{"compound": "Ca3In2Al", "space_group": "Cmmm, no. 65", "system": "keeping the Ca3In2Sn lattice", "method": "DFT (r2SCAN)", "density of states within about 0.2 eV of the Fermi level [states/eV per atom]": 0.430, "Drude plasma energy (mean over directions) [eV]": 6.061, "resistivity times mean free path, ρλ (mean over directions) [10⁻¹⁶ Ω m²]": 12.92}
{"compound": "SrNiCuAl", "space_group": "R3m, no. 160", "method": "SCAN", "density of states within about 0.2 eV of the Fermi level [states/eV per atom]": 0.526, "mean Fermi velocity [10⁵ m/s]": 5.833}
{"compound": "ScVB4", "space_group": "P6/mmm, no. 191", "method": "LDA (VWN)", "density of states within about 0.2 eV of the Fermi level [states/eV per atom]": 0.204}
{"compound": "Ni2AlGa", "space_group": "P4/mmm, no. 123", "system": "keeping the Pd2AlGa lattice", "method": "LDA (VWN)", "density of states within about 0.2 eV of the Fermi level [states/eV per atom]": 0.513, "mean Fermi velocity [10⁵ m/s]": 6.066, "largest spin moment on one atom [μB]": 0.000}